Calculated properties

compound	case	method	result
[Hf(C₅HF₆O₂)(OH)₃(H₂O)] dissolved in water	distorted octahedral, singlet, ligand bound by 2 carbonyl O; ligand, in any protonation state: hexafluoroacetylacetonate	B3LYP-D4/C-PCM with no outer waters	O-H bond length of the most positive H 0.971 Å; zero-point energy 328.2 kJ/mol; coordination number of Hf 6
[Fe(H₃SiO₄)(OH)(H₂O)₄] dissolved in water	octahedral, quintet, ligand bound by 1 O, protonated at O ×3; ligand, in any protonation state: silicate	B3LYP-D4/C-PCM with no outer waters	O-H bond length of the most positive H 0.971 Å; zero-point energy 412.0 kJ/mol; coordination number of Fe 6
aqueous [Mg(C6H6O7)(H2O)3]	octahedral, singlet, ligand bound by 1 alcohol OH and 2 carboxyl O, protonated at carboxyl O and coordinated alcohol O; ligand, in any protonation state: citrate	B3LYP-D4/C-PCM with no outer waters	O-H bond length of the most positive H 0.970 Å; zero-point energy 533.8 kJ/mol; coordination number of Mg 6
[WO(C₃H₂O₄)(OH)(H₂O)₂] dissolved in water	distorted octahedral, doublet, ligand bound by 2 carboxyl O; ligand, in any protonation state: malonate	B3LYP-D4/C-PCM with no outer waters	O-H bond length of the most positive H 0.974 Å; zero-point energy 316.0 kJ/mol; coordination number of W 6
Mg(C₆H₄O₂)(OH)(H₂O)₂⁻ (aq)	trigonal bipyramidal, singlet, ligand bound by 2 phenolic O; ligand, in any protonation state: catecholate	B3LYP-D4/C-PCM with no outer waters	O-H bond length of the most positive H 0.970 Å; zero-point energy 383.5 kJ/mol; coordination number of Mg 5
aqueous [Au(C10H13N2O8)(OH)]³⁻	linear, singlet, ligand bound by 1 carboxyl O, protonated at amine N; ligand, in any protonation state: ethylenediaminetetraacetate	B3LYP-D4/C-PCM with no outer waters	O-H bond length of the most positive H 0.969 Å; zero-point energy 682.5 kJ/mol; coordination number of Au 2
[Au(C₃H₃O₄)(H₂O)] dissolved in water	linear, singlet, ligand bound by 1 carboxyl O, protonated at carboxyl O; ligand, in any protonation state: malonate	B3LYP-D4/C-PCM with no outer waters	O-H bond length of the most positive H 0.975 Å; zero-point energy 238.2 kJ/mol; coordination number of Au 2
[Ba(OH)₂(H₂O)₆] dissolved in water	distorted square antiprismatic, singlet	B3LYP-D4/C-PCM with no outer waters	O-H bond length of the most positive H 0.970 Å; zero-point energy 425.6 kJ/mol; coordination number of Ba 8
[Cd(H₃SiO₄)(OH)(H₂O)₄] dissolved in water	distorted octahedral, singlet, ligand bound by 1 O, protonated at O ×3; ligand, in any protonation state: silicate	B3LYP-D4/C-PCM with no outer waters	O-H bond length of the most positive H 0.971 Å; zero-point energy 410.7 kJ/mol; coordination number of Cd 6
Cr(C₂H₅O₇P₂)(OH)(H₂O)₃⁻ (aq)	octahedral, quartet, ligand bound by 2 phosphoryl O, protonated at alcohol O and phosphoryl O; ligand, in any protonation state: 1-hydroxyethane-1,1-diphosphonate	B3LYP-D4/C-PCM with no outer waters	O-H bond length of the most positive H 0.973 Å; zero-point energy 487.6 kJ/mol; coordination number of Cr 6
aqueous [WO2(C6H5O)(OH)2]⁻	trigonal bipyramidal, singlet, ligand bound by 1 phenolic O; ligand, in any protonation state: phenolate	B3LYP-D4/C-PCM with no outer waters	O-H bond length of the most positive H 0.970 Å; zero-point energy 331.4 kJ/mol; coordination number of W 5